DFT results

| formula | symmetry | system | method | remark | result |
|---|---|---|---|---|---|
| tetragonal Sc5Sn2Sb | I4/mcm, tetragonal | neutral vacant scandium site (Va_Sc) (11-fold site), 32-atom supercell, elemental reference states | BLYP | doubtful: it includes the strain energy of another functional's geometry | formation energy 0.9 eV |
| trigonal TiPt3Se8 | P-3m1, trigonal | neutral vacant selenium site (Va_Se) (site 2 of 4), 36 atoms/cell | rVV10 | doubtful: the average over energy may be far from the value at the Fermi level itself, and can even change the other way | density of states within about 0.4 eV of the Fermi energy 0.388 states/eV per atom |